First-principles data

HSE gives the tetragonal CaMnSb2 (1 0 0) surface (No. 129) (4.3 Å thick layer) (remark: not the ground state) a N(E) within ~0.2 eV of EF of 0.311 states/eV per atom and a largest atomic spin magnetic moment of 4.396 μB.

PBEsol+D3(BJ) predicts that tetragonal LuAlH4F2 (No. 139) (remark: doubtful: the cell and its end members may not have kept one structure) has an alloy formation enthalpy from the Fm-3m parent compounds LuAlF6 and LuAlH6 of 2.618 meV atom⁻¹.

DFT-LDA gives the tetragonal Ir2Rh (1 0 0) surface (No. 139) (6.7 Å thick layer) a surface energy γ of 3.78 J/m2.

PBEsol+DMFT gives the (10-10) surface of TiCu2 (P63/mmc) (4.2 Å film) a largest long-lived d-shell local moment in the paramagnetic state of 0.680 μB, a largest instantaneous d-shell magnetic moment of 1.786 μB and a quasiparticle mass renormalization of 1.549.

GGA-PBEsol gives tetragonal Sn4PSe3 (No. 139) an atomic volume of 24.9 A^3/atom.

r²SCAN+rVV10 gives orthorhombic RuPt4NiGe4 (No. 38) a N(E) within ~0.4 eV of EF of 0.448 states/eV per atom.

optB88-vdW predicts that Pt substituting for Ta in 1T-TaS2 (P-3m1) (1 in 9) has a N(E) within ~0.4 eV of EF of 0.461 states/eV per atom.

PET-OMAD-S (machine-learned potential) gives LaRuIn (P-62m) a modulus of rigidity (Hill average) of 15.58 GPa, an E_Hill of 44.29 GPa, a second-order elastic constant C11 of 101.9 GPa, a second-order elastic constant C12 of 91.29 GPa, a second-order elastic constant C13 of 85.80 GPa and a second-order elastic constant C33 of 118.5 GPa.